- monoclinic ZrO2, Sr(Zr)-Cl(O) pair, charge -2, spin 1/2, on the O site with 3 Zr at a mean 2.09 Å, about C1 symmetry, nucleus: Zr with 7 O at 2.05 to 2.27 Å, 5.57 Å from the atom with the most spin: r2SCAN on HSE06 geometries (remark: not checked against measurements) ⁹¹Zr quadrupole coupling constant C_Q -25.6 MHz